1. NbIrSi (Pnma, #62): DFT (PBEsol) density of states within about 0.4 eV of the Fermi energy 0.392 states/eV per atom, polycrystalline shear modulus in the Voigt-Reuss-Hill approximation 131.7 GPa, Young's modulus (Voigt–Reuss–Hill average) 338.7 GPa, νH 0.286, longitudinal acoustic velocity (polycrystalline average) 6.087 km/s, polycrystalline transverse sound velocity 3.333 km/s